Calculations on Sr2ZrIrO6 [I4/m] with DFT (r2SCAN) yield a principal EFG component Vzz at the Ir site of -6.07 ×10²¹ V/m², an asymmetry parameter of the electric field gradient at Ir of 0.00, an Ir quadrupolar coupling magnitude of 120 MHz and a highest zero-field quadrupole resonance frequency of the Ir nuclei of 59.8 MHz. With DFT (r2SCAN), we obtain for IrSbS [Pbca] a principal EFG component Vzz at the Ir site of -6.88 ×10²¹ V/m², an asymmetry parameter of the electric field gradient at Ir of 0.23, an Ir quadrupolar coupling magnitude of 136 MHz and a highest zero-field quadrupole resonance frequency of the Ir nuclei of 68.5 MHz. With DFT (r2SCAN), we obtain for Sm3AuO6 [P-1] a principal EFG component Vzz at the Au site of 14.1 ×10²¹ V/m², an asymmetry parameter of the electric field gradient at Au of 0.47, an Au quadrupolar coupling magnitude of 187 MHz and a highest zero-field quadrupole resonance frequency of the Au nuclei of 96.8 MHz. Calculations on RuIr2Zn [P4/mmm] with DFT (r2SCAN) yield a principal EFG component Vzz at the Ir site of 13.0 ×10²¹ V/m² and an asymmetry parameter of the electric field gradient at Ir of 0.00. With DFT (r2SCAN), we obtain for Fe2CoAuN [P4/mmm] a principal EFG component Vzz at the Au site of -3.48 ×10²¹ V/m², an asymmetry parameter of the electric field gradient at Au of 0.00, an Au quadrupolar coupling magnitude of 46.1 MHz, a highest zero-field quadrupole resonance frequency of the Au nuclei of 23.0 MHz and a principal EFG component Vzz at the N site of 0.27 ×10²¹ V/m². With DFT (r2SCAN), we obtain for SrHfPt2 [P4/mmm] a principal EFG component Vzz at the Hf site of 13.5 ×10²¹ V/m². Calculations on Ba2Au2In [C2/c] with DFT (r2SCAN) yield a principal EFG component Vzz at the Au site of 34.0 ×10²¹ V/m² and an asymmetry parameter of the electric field gradient at Au of 0.26. With r2SCAN+rVV10, we obtain for C8H8HgN4S2 [Fdd2] a principal EFG component Vzz at the Hg site of -44.5 ×10²¹ V/m², an asymmetry parameter of the electric field gradient at Hg of 0.51, a Hg quadrupolar coupling magnitude of 416 MHz and a highest zero-field quadrupole resonance frequency of the Hg nuclei of 217 MHz. With r2SCAN+rVV10, we obtain for Np(HPO3)2 [P-3m1] a principal EFG component Vzz at the O site of 8.70 ×10²¹ V/m², an asymmetry parameter of the electric field gradient at O of 0.07, an O quadrupolar coupling magnitude of 5.39 MHz and a highest zero-field quadrupole resonance frequency of the O nuclei of 1.61 MHz. Calculations on NiAu2Sn4 [R-3m] with DFT (r2SCAN) yield a principal EFG component Vzz at the Au site of -8.07 ×10²¹ V/m² and an asymmetry parameter of the electric field gradient at Au of 0.03. With DFT (r2SCAN), we obtain for IrPt2B2 [C2/m] a principal EFG component Vzz at the Ir site of -2.85 ×10²¹ V/m², an asymmetry parameter of the electric field gradient at Ir of 0.20, an Ir quadrupolar coupling magnitude of 56.2 MHz and a highest zero-field quadrupole resonance frequency of the Ir nuclei of 28.3 MHz. With r2SCAN+rVV10, we obtain for HgAlTeI [P3m1] a principal EFG component Vzz at the Hg site of -2.10 ×10²¹ V/m², an asymmetry parameter of the electric field gradient at Hg of 0.00, a Hg quadrupolar coupling magnitude of 19.6 MHz and a highest zero-field quadrupole resonance frequency of the Hg nuclei of 9.81 MHz. Calculations on Ba4RhAu2 [C2/m] with DFT (r2SCAN) yield a principal EFG component Vzz at the Rh site of 3.24 ×10²¹ V/m², an asymmetry parameter of the electric field gradient at Rh of 1, a principal EFG component Vzz at the Au site of -3.74 ×10²¹ V/m², an asymmetry parameter of the electric field gradient at Au of 0.46, an Au quadrupolar coupling magnitude of 49.5 MHz and a highest zero-field quadrupole resonance frequency of the Au nuclei of 25.6 MHz. Calculations on TiV2Au [P42/mmc] with DFT (r2SCAN) yield a principal EFG component Vzz at the Au site of -2.72 ×10²¹ V/m², an asymmetry parameter of the electric field gradient at Au of 0.71, an Au quadrupolar coupling magnitude of 36.0 MHz and a highest zero-field quadrupole resonance frequency of the Au nuclei of 19.4 MHz. With DFT (r2SCAN), we obtain for BaAg2Au [R3m] a principal EFG component Vzz at the Au site of 22.7 ×10²¹ V/m² and an asymmetry parameter of the electric field gradient at Au of 0.00. With r2SCAN+rVV10, we obtain for ordered Cs3AuI1.5Cl0.5 [C2/m] a principal EFG component Vzz at the Au site of -1.77 ×10²¹ V/m², an asymmetry parameter of the electric field gradient at Au of 0.03, an Au quadrupolar coupling magnitude of 23.4 MHz and a highest zero-field quadrupole resonance frequency of the Au nuclei of 11.7 MHz. With DFT (r2SCAN), we obtain for V6ReOs [P4/mmm] a principal EFG component Vzz at the Os site of 0.40 ×10²¹ V/m², an asymmetry parameter of the electric field gradient at Os of 0.00, an Os quadrupolar coupling magnitude of 8.24 MHz and a highest zero-field quadrupole resonance frequency of the Os nuclei of 4.12 MHz. Calculations on MnPtAu2 [I4/mmm] with DFT (r2SCAN) yield a principal EFG component Vzz at the Pt site of 8.19 ×10²¹ V/m² and an asymmetry parameter of the electric field gradient at Pt of 0.00. Calculations on FeRh3Ir [P21/m] with DFT (r2SCAN) yield a principal EFG component Vzz at the Ir site of 3.74 ×10²¹ V/m², an asymmetry parameter of the electric field gradient at Ir of 0.52, an Ir quadrupolar coupling magnitude of 73.8 MHz and a highest zero-field quadrupole resonance frequency of the Ir nuclei of 38.5 MHz. With DFT (r2SCAN), we obtain for ZrNi2Ir [Pmmn] a principal EFG component Vzz at the Ir site of -16.0 ×10²¹ V/m², an asymmetry parameter of the electric field gradient at Ir of 0.61, an Ir quadrupolar coupling magnitude of 316 MHz and a highest zero-field quadrupole resonance frequency of the Ir nuclei of 168 MHz. Calculations on LuAu3Al7 [R-3c] with DFT (r2SCAN) yield a principal EFG component Vzz at the Au site of -6.01 ×10²¹ V/m² and an asymmetry parameter of the electric field gradient at Au of 0.78. With r2SCAN+rVV10, we obtain for ordered Mg0.5Hg0.5Se [I-42d] a principal EFG component Vzz at the Hg site of 1.04 ×10²¹ V/m² and an asymmetry parameter of the electric field gradient at Hg of 0.00. Calculations on RbHg2AuCl8 [P-1] with r2SCAN+rVV10 yield a principal EFG component Vzz at the Hg site of -53.9 ×10²¹ V/m² and an asymmetry parameter of the electric field gradient at Hg of 0.12. Calculations on Co2Ir [Pnma] with DFT (r2SCAN) yield a principal EFG component Vzz at the Ir site of 2.77 ×10²¹ V/m², an asymmetry parameter of the electric field gradient at Ir of 0.70, an Ir quadrupolar coupling magnitude of 54.6 MHz and a highest zero-field quadrupole resonance frequency of the Ir nuclei of 29.4 MHz. With DFT (r2SCAN), we obtain for BaPd2PtGa4 [R-3m] a principal EFG component Vzz at the Pt site of -1.74 ×10²¹ V/m² and an asymmetry parameter of the electric field gradient at Pt of 0.00. Calculations on TiFeNiIr [Pmmm] with DFT (r2SCAN) yield a principal EFG component Vzz at the Ir site of -13.3 ×10²¹ V/m² and an asymmetry parameter of the electric field gradient at Ir of 0.13. Calculations on SrTiPt2Al [I-4m2] with DFT (r2SCAN) yield a principal EFG component Vzz at the Pt site of 29.3 ×10²¹ V/m² and an asymmetry parameter of the electric field gradient at Pt of 0.85. Calculations on LaYAu [P4/nmm] with DFT (r2SCAN) yield a principal EFG component Vzz at the Au site of 13.6 ×10²¹ V/m², an asymmetry parameter of the electric field gradient at Au of 0.00, an Au quadrupolar coupling magnitude of 180 MHz and a highest zero-field quadrupole resonance frequency of the Au nuclei of 89.9 MHz. With DFT (r2SCAN), we obtain for Ti3Nb3Au [P-1] a principal EFG component Vzz at the Au site of 11.0 ×10²¹ V/m², an asymmetry parameter of the electric field gradient at Au of 0.27, an Au quadrupolar coupling magnitude of 145 MHz and a highest zero-field quadrupole resonance frequency of the Au nuclei of 73.5 MHz. Calculations on NbVIrPt [Pmmm] with DFT (r2SCAN) yield a principal EFG component Vzz at the Ir site of -4.69 ×10²¹ V/m², an asymmetry parameter of the electric field gradient at Ir of 0.02, an Ir quadrupolar coupling magnitude of 92.5 MHz and a highest zero-field quadrupole resonance frequency of the Ir nuclei of 46.3 MHz. With DFT (r2SCAN), we obtain for YIr [Pnma] a principal EFG component Vzz at the Ir site of 16.7 ×10²¹ V/m², an asymmetry parameter of the electric field gradient at Ir of 0.20, an Ir quadrupolar coupling magnitude of 329 MHz and a highest zero-field quadrupole resonance frequency of the Ir nuclei of 165 MHz. With DFT (r2SCAN), we obtain for PtCu5Al6 [Immm] a principal EFG component Vzz at the Pt site of 3.75 ×10²¹ V/m² and an asymmetry parameter of the electric field gradient at Pt of 0.83.